[ωB97X-D3(BJ)] gas-phase reaction Ru(C2H5)Cp(CO)2 + SiCl(OSiH3)3 → RuCpCl(CO)2 + Si(OSiH3)3(CH2CH3), second reactant: a molecular model of a chloride; surface modeled: silica: bond length r(Ru–C) (reactant 1, reacting bond) = 2.13 Å, MBO of the reacting Ru–C bond in reactant 1 = 0.91, atomic charge of Ru in the first reactant from Hirshfeld population analysis = 0.33 e, R_Si–Cl (reacting bond in reactant 2) = 2.06 Å, Mayer bond order of the second reactant's reacting silicon–chlorine bond = 1.12, partial atomic charge (Hirshfeld) on the reacting silicon of the second reactant = 0.57 e
[ωB97X-D3(BJ)] transition state of the gas-phase reaction Ru(C2H5)Cp(CO)2 + SiCl(OSiH3)3 → RuCpCl(CO)2 + Si(OSiH3)3(CH2CH3), singlet path, step 2 of 2; second reactant: a molecular model of a chloride; surface modeled: silica: d(Ru–C) for the bond broken by the reaction = 2.85 Å, MBO(Ru–C) for the bond broken during the reaction = 0.20, d(Si–Cl) for the bond broken by the reaction = 3.35 Å, MBO(Si–Cl) for the bond broken during the reaction = 0.11, distance between the Ru and Cl atoms that become bonded in the reaction = 3.12 Å, Ru-Cl MBO (bond formed on reaction) = 0.23